{"compound": "tungsten", "system": "thin (001)-oriented layer, ~14 Å thick, outermost W replaced by Ti", "method": "GGA-PBEsol", "DOS within ~0.2 eV of E_F [states/eV per atom]": 0.817}
{"compound": "beta-TaNO", "system": "(001)-oriented surface, 5.1-Å-thick slab", "method": "HSE06@PBE", "ionization energy [eV]": 7.1}